Simulation summary

Y3In2Al3N8 in Cm by PET-OMAD-S (machine-learned potential) => K0 162 GPa
Mo3Al in Immm, (010) surface, 6.6 Å film by LDA => work function 5.02 eV